DFT results

When tetrakis(dimethylamido)hafnium adsorbed on a full inhibitor layer of pyridine (bound by pyridine → C5H4N* + H*; 3.8 per nm²), less one molecule per cell, on bare C54 TiSi₂(001) surface (1.57 nm² cell) is calculated with transition-state theory on rev-vdW-DF2//r²SCAN+rVV10 (remark: not checked against measurements; the slab has a lower form; with estimated vibrations), the molecular desorption activation energy from the local Arrhenius slope at 250 °C is 0.72 eV, the log10 of the first-order rate constant for molecular desorption in s⁻¹ at 150 °C is 10.5 and the log10 of the first-order rate constant for molecular desorption in s⁻¹ at 250 °C is 12.2.

We ran transition-state theory on r²SCAN+rVV10 on the reaction HfCp(NMe2)3 → C11H22HfN3* + H* (by C-H scission; HfCp(NMe2)3 = (cyclopentadienyl)tris(dimethylamido)hafnium) at a full inhibitor layer of ethanethiol (bound by EtSH → C2H5S* + ½ H2; 6.1 per nm²), less one molecule per cell, on clean copper (111) surface (1.48 nm² cell, gas at 10 Pa) (remark: not checked against measurements; a product has no bond to the surface, and might desorb; assumes that the H is carried off; the inhibitors move aside, over an unknown barrier; with estimated vibrations) and found that its log₁₀ of the net reaction rate per surface site (s⁻¹) at 150 °C, side reactions ignored is -11.5, its log₁₀ of the net reaction rate per surface site (s⁻¹) at 250 °C, side reactions ignored is -9.8 and its log₁₀ of the net reaction rate per surface site (s⁻¹) at 350 °C, side reactions ignored is -8.6.